Computed values

Formula	Space group	System	Functional	Remark	Result
SiO<sub>2</sub>/Si(001) interface with a nearby oxygen vacancy	-	1.1 Å into the amorphous SiO2 from interface 1	HSE	one site in one model; one charge is only metastable; this method missed its lab check	ε(+2/0) − E<sub>VBM</sub>, Si -0.67 eV; ε(+1/0) − E<sub>VBM</sub>, Si -1.91 eV
Ta	Im-3m, cubic	interstitial sulfur (S<sub>i</sub>) diffusion, under 1 bar of S2, as if the solution stayed dilute and no compound formed	r2SCAN+rVV10 + harmonic transition-state theory on rescaled r2SCAN geometries and vibrations	not checked against measurements; beyond the dilute limit, so only a formal value	common logarithm of the permeability coefficient in atoms per metre per second at 100 °C 16.6; common logarithm of the permeability coefficient in atoms per metre per second at 400 °C 16.9; common logarithm of the permeability coefficient in atoms per metre per second at 800 °C 17.1
VSi<sub>2</sub>	P6<sub>2</sub>22, hexagonal	interstitial nitrogen (N<sub>i</sub>) diffusion	r²SCAN	not checked against measurements; by separate channels that join only at a higher energy	energy barrier to diffusion parallel to the (001) plane uncorrected for zero-point vibrations 0.80 eV; (001) in-plane migration barrier with zero-point correction 0.76 eV
amorphous oxide with a metal composition of In:Ga:Zn = 3:1:1	-	O atom (bonded to 1 In, 1 Ga and 1 Zn at 1.82 to 2.09 Å) (the higher in coupling of 2 such), defect-free, quenched sample 8	LAK on r2SCAN geometries	such values missed their lab check; a learned potential made the glass	oxygen-17 quadrupolar coupling C_Q 4.33 MHz
B3 AlAs	-	(O<sub>As</sub>–Vac<sub>Al</sub>) defect complex, in its lowest form at each charge	DD-r2SCAN	the spin is unsure; not checked against measurements	Ω<sub>rel</sub> at q = 0 -30.0 Å3; slope of the defect formation energy versus biaxial strain in the (001) plane (tensile positive) for charge state 0 153 meV/%; strain derivative of the defect formation energy for uniaxial stress along [110] (tensile strain positive), charge state 0, minimum over defect orientations 17 meV/%; strain sensitivity of the defect formation energy under [110] uniaxial tensile stress, signed maximum over orientations (q = 0) 134 meV/%
Ni(dmap)2 adsorbed on Ni/Si-terminated NiSi(111) precovered with 3.9 CH3 per nm²	-	1.54 nm² cell, dmap: 1-dimethylamino-2-propoxide	rev-vdW-DF2	a bond is so stretched that an adsorbate may be little more than its pieces	Ni–N bond distance in the adsorbate 2.10 Å
beta-Si<sub>3</sub>N<sub>4</sub>	-	P<sub>N</sub>, 6h N site, charge -2, P relaxed off the site, no free-carrier scattering, averaged over directions	HSE06 (partly with r2SCAN force constants) + T-matrix and Boltzmann transport	the same calculation in r2SCAN missed its lab check on dopants that give free carriers; the defect's scattering is probably a little low; this method makes the pure crystal's conductivity far too high	lattice heat conductivity for 1 × 10¹⁷ defects per cubic centimetre at 300 K 204 W/m·K; lattice thermal conductivity at 300 K for a defect concentration of 1 × 10¹⁸ cm⁻³ 198 W/m·K; lattice thermal conductivity κ<sub>l</sub> (300 K, 1e19 defects/cm³) 160 W/m·K; phonon thermal conductivity at 300 K and a defect density of 1 × 10²⁰ cm⁻³ 80.6 W/m·K; κ<sub>ph</sub> (T = 300 K, n<sub>def</sub> = 1 × 10²¹ cm⁻³) 33.2 W/m·K
low-cristobalite SiO<sub>2</sub>(101) (single-silanol coverage: 4.9 nm⁻²)	-	band of the N-H stretch of NH bonded to Mo and N (mixed with the symmetric N-H stretch of weakly hydrogen-bonded NH2 bonded to N; one mode per cell) at the reacting site after the step O-MoCl4* + N2H4 → O-MoCl3(NHNH2)* + HCl (earlier: MoCl5 binds at O-H and loses Cl as HCl), 1.6 nm² cell	r2SCAN+rVV10	not checked against measurements; the product may have lower forms	infrared intensity per cell for polarization perpendicular to the surface 4.8 km/mol
amorphous In-Zn oxide (In:Zn = 1:2)	-	O atom (bonded to 3 In; 3.68 Å from the defect) at interstitial H (charge +1; as a hydroxyl; nearest metals Zn at 2.5 Å, Zn at 2.5 Å, Zn at 2.7 Å, Zn at 2.7 Å and In at 2.8 Å)	r²SCAN	not checked against measurements; a learned potential made the glass; without the cell's charged background, about 0.2 eV higher per unit of positive charge; with the core hole its sign may differ	O 1s XPS binding energy shift (initial-state approximation) referenced to the mean of all O sites in the defect-free film -0.62 eV; ΔE<sub>B</sub>(O 1s, initial state) with respect to the same site in the defect-free cell -0.15 eV
heavily magnesium-doped SiGe (F-43m, 1.5×10²¹ dopant atoms/cm³ on 6.25% of the silicon sites)	-	ordered alloy, periodic array of neutral dopants, at the undoped r2SCAN lattice, no spin-orbit coupling	HSE06 on r2SCAN geometries	not checked against measurements; unreliable, as the coarse k-mesh may polarize the carriers falsely; its carriers are neither clearly free nor bound	conduction-band-edge spin splitting ΔE<sub>c</sub> (minority − majority) 0.039 eV
single F-for-O substitution in an amorphous oxide with cation composition In:Ga:Zn = 1:1:2	-	at an O site originally bonded to Ga at 1.84 Å, Ga at 1.88 Å, Zn at 1.97 Å	HSE	a learned potential made the glass; not checked against measurements; one site in one model; includes a lasting rearrangement of the glass	Fermi level, counted upwards from the conduction band minimum, at which the ion takes two electrons and parts into a neutral O vacancy and a distant ion (charge +1) 0.58 eV
hydroxylated bixbyite In2O3(111), with 3.4 bridging OH per nm²	-	reaction O-H* + Si2Cl6 → O-Si(SiCl3)Cl2* + HCl (first ligand exchange; SiCl3 = trichlorosilyl), 1.78 nm² cell	rev-vdW-DF2//r2SCAN+rVV10	r2SCAN+rVV10 missed its lab check on barriers; a more strongly bound state lies off this path; other bonds change too	forward reaction barrier from the adsorbed state 0.50 eV
baddeleyite (ZrO<sub>2</sub>)	-	Ba<sub>Zr</sub>	DD-RSH-CAM	-	(2+/0) charge transition level above the VBM 1.87 eV; (2+/0) charge transition level below the CBM 4.45 eV
amorphous In-Ga-O with In:Ga = 1:1	-	O atom (bonded to 2 In and 1 Ga; 3.88 Å from the defect) at an O vacancy (charge 0; the missing O was bonded to 3 Ga; nearest metals Ga at 1.4 Å, Ga at 1.9 Å, Ga at 2.3 Å, In at 3.4 Å and Ga at 3.7 Å)	HSE06 on r2SCAN geometries	such values missed their lab check; a learned potential made the glass	oxygen-17 quadrupolar coupling C_Q 6.34 MHz
alpha-Al2O3	R-3c	Cl on O's site next to Zn on Al's site, in its lowest form at each charge	HSE	the supercell may bias an open shell's anisotropy; not checked against measurements	ΔE<sub>f</sub> (q = +1, E<sub>F</sub> = E<sub>VBM</sub>) at a hydrostatic volume change ΔV/V<sub>0</sub> = -1.5% 426 meV; ΔE<sub>f</sub> (q = +1, E<sub>F</sub> = E<sub>VBM</sub>) at a hydrostatic volume change ΔV/V<sub>0</sub> = +1.5% -419 meV; formation enthalpy change of the defect in charge state +1 with -2% equibiaxial strain in the (001) plane, Fermi energy at the valence-band edge 966 meV; formation enthalpy change of the defect in charge state +1 with +2% equibiaxial strain in the (001) plane, Fermi energy at the valence-band edge -737 meV; formation energy at -1% strain under [100] uniaxial stress relative to the unstrained crystal, charge state +1, energetically most favourable orientation, Fermi level at the valence band maximum 155 meV; formation energy at +1% strain under [100] uniaxial stress relative to the unstrained crystal, charge state +1, energetically most favourable orientation, Fermi level at the valence band maximum -143 meV
2H-AlN	-	(Li<sub>Al</sub>–Y<sub>Al</sub>) defect complex, charge -1, spin 1/2, about Cs symmetry, nucleus: N with 3 Al at 1.82 to 1.84 Å and 1 Li at 1.95 Å, 3.08 Å from the atom with the most spin, mean of 2 alike	HSE	-	¹⁴N HFC principal value A<sub>ii</sub> (lowest in magnitude) 2.27 MHz; ¹⁴N HFC principal value A<sub>ii</sub> (second largest in magnitude) 2.27 MHz; largest-magnitude principal value of the ¹⁴N hyperfine tensor 12.1 MHz; core contribution to A<sub>iso</sub>(¹⁴N) -3.08 MHz
the reaction Rh(C2H4)2(acac)* → Rh(CH3C(O)CHC(CH2)O)(C2H4)2* + H* on Rh(100)	-	acac: acetylacetonate	harmonic transition-state theory on rev-vdW-DF2	this method missed its lab check on barriers	log10(k<sub>f</sub>/s⁻¹) at 200 °C 8.1; log10(k<sub>f</sub>/s⁻¹) at 300 °C 8.9; log10(k<sub>f</sub>/s⁻¹) at 400 °C 9.5; log10 of the reverse reaction rate per site in s⁻¹ at unit coverages and 300 °C 2.0; log10 of the reactive uptake coefficient per gas-surface collision at T = 300 °C 0.0
clean TiN(100) surface	-	one impact of a neutral 50 eV Ar atom, incident at 75° from the normal, on a line that passes 1.63 Å from N at the top and 1.45 Å from Ti 0.2 Å below the top, slab at 0 K	r2SCAN molecular dynamics	one trajectory, not a mean	largest depth attained by Ar along the inward normal from the uppermost host atom (negative above it) -1.76 Å; closest approach d<sub>min</sub> of the incident particle to any N atom 1.98 Å; closest approach d<sub>min</sub> of the incident particle to any Ti atom 2.09 Å; largest kinetic energy acquired by a recoiling Ti atom of the target 0.63 eV; largest kinetic energy acquired by a recoiling N atom of the target 1.58 eV
Pca2_1 Hf<sub>0.5</sub>Zr<sub>0.5</sub>O<sub>2</sub>(001) ferroelectric capacitor with Si-terminated CoSi<sub>2</sub>(001) electrodes under short-circuit boundary conditions	-	8 cation planes thick, ordered alloy, fluorite-type CoSi2 strained to fit the film, abrupt single-domain model, polarization counted from cubic fluorite, with 1/2 O removed and 1/2 N added for each outermost cation at its top interface, polarized toward the top interface	r2SCAN+rVV10	not checked against measurements; the electrode is strained by up to 5.1%	out-of-plane electric field E<sub>film</sub> (negative if opposed to the polarization P) 2.4 MV/cm
ordered Hf<sub>0.5</sub>Zr<sub>0.5</sub>O<sub>2</sub>	Pc, monoclinic	(Y<sub>Zr</sub>–Y<sub>Zr</sub>) defect complex, polar orthorhombic phase, Hf and Zr in alternate (001) planes, charge -1, spin 1/2, about C1 symmetry, nucleus: Hf with 7 O at 2.05 to 2.21 Å, 2.17 Å from the atom with the most spin	r2SCAN on HSE06 geometries	this charge is never the stable one; the isotropic part lacks core polarization	A<sub>iso</sub>(¹⁷⁷Hf) -18.5 MHz; axial part (A∥ − A<sub>iso</sub>)/2 of the ¹⁷⁷Hf hyperfine tensor 0.56 MHz
beta-MoSi2	P6222	interstitial Mn	r²SCAN	-	distance between Mn and its nearest neighbor Si in the -1 charge state 2.07 Å; distance between Mn and its nearest neighbor Si in the -2 charge state 2.05 Å
wurtzite GaN with Ca on 8.33% of the cation sites and Ti on 8.33% of the cation sites	-	(0001) film at +2% biaxial strain, one quasi-random Ga40Ca4Ti4N48 cell, uniform polarization reversal through the layered hexagonal structure	r2SCAN+rVV10	-	average anion displacement relative to the cations 1.169 Å; effective charge per anion over the polarization reversal path -3.10 e
Hf at the Σ3 (111)[1-10] symmetric tilt grain boundary in bcc Mo	-	substituting on the most compressed Mo site, one solute atom per 0.69 nm²	r²SCAN	this method missed its lab check	ΔE<sub>seg</sub> (bulk Mo substitutional reference, negative = exothermic segregation) 0.89 eV
Dy2O3	Ia-3	Zr on Dy's site, on the 8a site with 6 O neighbours at a mean 2.28 Å, with the pure elements as reservoirs	r2SCAN with HSE06 band edges	the guest's 4f shell is frozen; not checked against measurements	defect formation energy with E<sub>F</sub> halfway between the VBM and CBM -0.63 eV
dissociation step Mo(NH<sub>3</sub>)(CO)<sub>6</sub>(ad) → Mo(NH<sub>3</sub>)(CO)<sub>5</sub>(ad) + CO(ad) on β-Mo<sub>2</sub>N(001) with mixed Mo/N termination	-	-	rev-vdW-DF2	this method missed its lab check; the path may rise further; only an estimate, as no saddle converged	intrinsic activation energy of the surface step, from the adsorbed reactant 0.01 eV
monoclinic HfO2	P21/c	La on Hf's site next to W on Hf's site, charge +2, spin 1/2, about C1 symmetry, nucleus: Hf with 7 O at 2.00 to 2.57 Å, 2.19 Å from the atom with the most spin	PBEsol on HSE06 geometries	-	atomic spin population (Voronoi partitioning) -0.010 electrons
cubic GaAs	-	(Si<sub>As</sub>–Vac<sub>As</sub>) defect complex, charge -1, spin 1/2, about C1 symmetry	DD-PBE0 on HSE06 geometries	this charge is never the stable one	total net spin on arsenic atoms 0.35 electrons; total net spin on gallium atoms 0.65 electrons; total net spin on silicon atoms 0.00 electrons
SiBCN (amorphous, 8 at% H, model formula Si<sub>28</sub>B<sub>24</sub>N<sub>54</sub>C<sub>8</sub>H<sub>10</sub>)	-	reaction B-C + CH3OH → B-OCH3 + H-C of one molecule with one B-C bond, at one 1.65 Å bond picked for a low transition state, with the attacked B bonded to 2 N and 1 C, and the leaving C to 3 B and 1 Si at angles of 103°, 113° and 117° to the bond	transition-state theory on r2SCAN+rVV10	not checked against measurements; the glass is a bond-switching model; no tunnelling or back reaction	log₁₀ A (pre-exponential factor A in s⁻¹, with zero-point correction, 25 °C) 14.5; log₁₀ A (pre-exponential factor A in s⁻¹, with zero-point correction, 400 °C) 13.6; log₁₀ A (pre-exponential factor A in s⁻¹, with zero-point correction, 900 °C) 13.3
amorphous In-Zn-O with In:Zn = 1:3	-	Zn atom (bonded to 4 O; 2.97 Å from the defect) at an O vacancy holding one H (charge -1; as H on metal; the missing O was bonded to 2 In and 2 Zn; nearest metals Zn at 2.1 Å, In at 2.2 Å, In at 2.3 Å, Zn at 2.8 Å and Zn at 3.0 Å)	HSE06 on r2SCAN geometries	such values missed their lab check; a learned potential made the glass; it may ionize in a larger cell; metals trap two of the electrons, and in HSE06 such forms are almost never as stable as charge +1	⁶⁷Zn quadrupole coupling C_Q (eQV_zz/h) -20.7 MHz
(CH3)2NNH2(ads) → CH3N(CH2)NH2(ads) + H(ads) on MeCp-covered Ru(0001) (1.9 MeCp/nm²)	-	1.59 nm² cell	RPBE//rev-vdW-DF2	the reactant is unbound in this method, so this means little	intrinsic activation energy of the surface step, from the adsorbed reactant 0.78 eV
silicon (110) terminated by hydrogen on each top silicon atom, then given 9.6 more hydrogen atoms per nm²	-	recoil ejection of H from the surface, kick along the outward normal to the H atom, which has 1 H-Si bond to the surface and is outermost, 1.25 nm² cell at 0 K, one trajectory after a recoil of 3.933 eV	r2SCAN molecular dynamics	-	force pulling the H atom back toward the surface at 2.07 fs 3.07 eV/Å; force pulling the H atom back toward the surface at 4.78 fs 2.57 eV/Å; force pulling the H atom back toward the surface at 8.86 fs 0.85 eV/Å; force pulling the H atom back toward the surface at 14.74 fs 0.36 eV/Å
ordered Mg<sub>0.125</sub>Zn<sub>0.875</sub>Se	F-43m, cubic	Ag<sub>Mg</sub>, an ordered alloy	HSE	a lower state may be missing	0–0 transition energy for electron capture starting from charge state 0 1.86 eV; reorganization energy for electron capture by the q = 0 defect 0.18 eV; ⟨ħω⟩ (e⁻ capture, initial q = 0) 25 meV; lower bound on the HR factor for electron capture at charge 0 7.0; classical electron capture barrier ΔE<sub>b</sub> (initial charge 0) 4.02 eV; emission peak energy for radiative electron capture in charge state 0 1.68 eV